Calculated properties

crystal & case & theory & remark & result \\
\hline
AlN(0001) at an F coverage of 3/4 relative to the outermost Al atoms & recoil ejection of AlF from the surface, outward-normal kick to the whole AlF group incl. shared ligands, 3 Al-N and 1 F-Al bonds to the surface, Al 1.81 Å below the highest atom, 1.00 nm² cell, 0 K, one trajectory, 13.7 eV recoil, departing fragment = kicked atoms plus ligands that stayed on them, minus any that broke away & r2SCAN molecular dynamics & - & local magnetic moment of the ejected fragment (atomic spheres) at 104.63 fs 0.25 Bohr magnetons; local magnetic moment of the ejected fragment (atomic spheres) at 127.31 fs 0.31 Bohr magnetons; local magnetic moment of the ejected fragment (atomic spheres) at 163.78 fs 0.25 Bohr magnetons \\
amorphous mixed oxide of indium, gallium and zinc in the atomic proportions 3:2:1 & Ga atom (with a share of the trapped electrons; neighbours O at 1.84, 1.93 and 2.01 Å; nearest metal Zn at 2.39 Å; 1.67 Å from the defect) at an O vacancy with one H 3.5 Å away (charge -1; as H on metal; the missing O was bonded to 1 Ga and 3 Zn; the metals nearest to the vacant site are Zn at 1.5 Å, Ga at 1.7 Å, Zn at 2.0 Å, In at 3.3 Å and Ga at 3.5 Å) & r²SCAN & not checked against measurements; a learned potential made the glass; metals trap two of the electrons, and in HSE06 such forms are almost never as stable as charge +1; without the cell's charged background, about 0.2 eV higher per unit of positive charge; with the core hole its sign may differ & Ga 1s binding energy shift in the initial-state approximation, relative to the Ga mean in the pristine film 0.12 eV; defect-induced initial-state shift in the Ga 1s binding energy of the same atom 0.14 eV \\
4-atom Mg cluster on Ru(0001) covered by a full monolayer of H in fcc hollow sites & best structure from the search, no reaction with the substrate & RPBE & the same calculation in r2SCAN+rVV10 missed its lab check & binding energy per atom relative to isolated adatoms (positive = bound) 0.23 eV; energy to remove one atom from the cluster as an isolated adatom 0.09 eV; energy per metal atom referenced to the bulk phase of the metal 0.22 eV; average energy per atom needed to remove all atoms of the cluster from the surface to vacuum as free atoms 1.12 eV; dissociation energy into adsorbed 2-atom and 2-atom clusters 0.27 eV \\
Zn diffusion along the Cu(111)/N-terminated WC-type TaN(0001) coincidence interface & 4:3 surface unit cells, twist angle 30°, in-plane strain in TaN of -0.6% and -0.6% & RPBE & the same calculation in r2SCAN missed its lab check; an idealized interface & energy of substitutional Zn relative to the lowest-energy Zn configuration there 0.00 eV; excess energy of the Zn_Cu–V_Cu defect complex over the most favorable Zn state there 0.13 eV \\
diffusion of the pair of substitutional Cl and a vacancy on Cu sites along the Σ5 (310)[001] symmetric tilt grain boundary in θ-CuAl2 & - & PBEsol & not checked against measurements; a path might leave an antisite behind; a lower path may exist & migration barrier E_m, [13̄0] direction 2.60 eV \\
N-covered Ir(100) at a coverage of 6.8 N atoms/nm², starting from the clean surface & reaction N(g) → N(surface), lateral cell area of 1.18 nm² & RPBE//r2SCAN+rVV10 & r2SCAN+rVV10 missed its lab check & coverage-averaged reaction energy, 0 → this coverage -4.86 eV \\
3C-SiC (F-43m) with Tl on 3.12% of the C sites (1.5×10²¹ cm⁻³) & periodic array of neutral dopants, at the undoped r2SCAN lattice, no spin-orbit coupling & TASK on r2SCAN geometries & not checked against measurements & ΔE_V on doping (host-core aligned) -0.286 eV; VBM spectral weight 80 %; atom-projected weight of Tl at the valence band edge E_V 1.7 %; valence band edge spin splitting (minority minus majority) 0.030 eV \\
indium interstitial in amorphous HfO₂ & in the +3 charge state, mean over the most stable site of each cell & r²SCAN & this method missed its lab check; a learned potential made the glass & minimum interatomic distance to In 2.04 Å \\
bare θ-TaN(0001), ending in Ta & ordered monolayer of the amine C12H27N (R-NH2 → RNH2*, R = dodecyl), 3.84 molecules per nm², 2 per cell & optB88-vdW on rev-vdW-DF2 geometries & this kind of calculation missed its lab check; such changes were mostly too negative; noisy by about 0.05 eV & change in work function after coating (Δφ) -2.55 eV \\
hydroxylated wurtzite ZnO(101̄0) with 3.0 terminal OH, 3.0 bridging OH and 3.0 H₂O per nm² & surface O atom (bonded to H and Zn, and to Zr of the adsorbate; accepting an H bond from O; 0.1 Å above the adsorbate-free surface's top heavy atom) beside the adsorbed product of the step O-H* + Zr(NMe2)4 → O-Zr(NMe2)3* + HNMe2, at a coverage of 0.75/nm² & r2SCAN+rVV10 & the product may have lower forms & bonded O–H distance 0.97 Å; bonded O–Zn distance 1.96 Å; interatomic distance of the O-Zr bond (substrate to adsorbate) 2.23 Å; hydrogen-bond distance to the H of the donor O–H group 1.97 Å \\
Ruddlesden-Popper-type Sr₅Ti₄O₁₃ with 2 K and 2 Ta substituting for Sr and Ti, respectively, per 2 formula units & lowest-energy arrangement found, stress-free relaxation, SG C2, a ≤ b per the ideal Ruddlesden-Popper cell, single domain at 0 K with strain fixed & PBEsol & the same calculation in r2SCAN+rVV10 missed its lab check; a very soft mode makes the permittivity uncertain along one axis; functionals disagree over twofold along one direction; the cell is polar, so this may be a frozen ferroelectric's response & minimum eigenvalue of the total (electronic + ionic) dielectric tensor 26.1; intermediate principal static relative permittivity 520; largest eigenvalue of the static dielectric tensor 620 \\
α-cristobalite SiO₂(101) surface with 4.9 single silanol groups per nm² & surface O atom (bonded to Si, and to V of the adsorbate; 0.3 Å below the adsorbate-free surface's top heavy atom) beside the adsorbed product of the step O-V(NMe2)3* + H2O → O-V(NMe2)2(OH)* + HNMe2 (earlier: V(NMe2)4 binds at O-H and loses NMe2 as HNMe2), at a coverage of 0.61/nm² & r2SCAN ΔSCF on r2SCAN+rVV10 geometries & its lab check passed, but had no case like this; the product may have lower forms & BE(O 1s) relative to E_vac of the surface prior to adsorption (single-line experimental calibration) 536.68 eV; XPS chemical shift of O 1s from the substrate component -1.30 eV; O 1s core-level shift excluding final-state screening, relative to the same line of the substrate -0.39 eV; screening component of the substrate-referenced oxygen 1s binding-energy shift -0.91 eV \\
a-MgSiO₃ & reaction Si-O + HBr → Si-Br + H-O of one molecule with one Si-O bond, for one 1.64 Å Si–O bond chosen for a low-energy transition state, attacked Si bonded to 4 O, leaving O bonded to 2 Si and 1 Mg at 124° and 130° to that bond & transition-state theory on r2SCAN+rVV10 & not checked against measurements; a learned potential made the glass; other bonds change too; the search is unsure in glasses with a metal; includes the molecule's move from another atom, where it may react more easily; rough, as the saddle's unstable mode wasn't resolved; no tunnelling or back reaction & intrinsic rate constant at 400 °C with the molecule in place at the bond (log10 of the value in s⁻¹) 5.1; intrinsic rate constant at 900 °C with the molecule in place at the bond (log10 of the value in s⁻¹) 8.3 \\
clean GaN(101̄0) surface & reaction NH3(g) → NH2* + H* (dissociative adsorption; NH2 goes to the B atom and H to the N atom) at two bonded surface atoms (bare B and bare N), 1.32 nm² slab cell & rev-vdW-DF2//r2SCAN+rVV10 & not checked against measurements & energy of reaction, from isolated reactants to product -1.13 eV \\
germanium vacancy (V_Ge) in the vicinity of the Ge(001)-GeO₂ interface & depth 3.5 Å in Ge (interface 1), site coordinated by 4 Ge & HISS & one site in one model; a nearby site is lower; a lower state of another sort isn't counted; not converged with the cell's size; the same calculation in HSE06 missed its lab check & effective electron correlation energy, U_eff, of the defect in charge state 0 0.07 eV; effective electron correlation energy, U_eff, of the defect in charge state -1 0.57 eV; effective electron correlation energy, U_eff, of the defect in charge state -2 0.42 eV \\
gaseous InCl2(NEt2) & name: dichloro(diethylamido)indium & G0W0@ωB97X-D3(BJ)//ωB97X-D3(BJ) & not checked against measurements & binding energy of occupied level 14 counted down from the HOMO, degenerate levels counted once 20.9 eV; binding energy of occupied level 15 counted down from the HOMO, degenerate levels counted once 23.1 eV; binding energy of occupied level 16 counted down from the HOMO, degenerate levels counted once 23.7 eV; binding energy of occupied level 17 counted down from the HOMO, degenerate levels counted once 24.3 eV; binding energy of occupied level 18 counted down from the HOMO, degenerate levels counted once 24.8 eV; binding energy of occupied level 19 counted down from the HOMO, degenerate levels counted once 25.4 eV \\